DFT results

[DFT-r2SCAN] NiCo2Fe8 in C2/m, no. 12: ωp = 6.15 eV, root-mean-square Fermi velocity = 5.87 ×10⁵ m/s, resistivity–mean free path product (ρλ) = 10.3 ×10⁻¹⁶ Ω m², minimum plasma energy ħω_p = 6.05 eV, ħω_p (max) = 6.29 eV, resistivity–mean free path product along the best axis = 9.35 ×10⁻¹⁶ Ω m²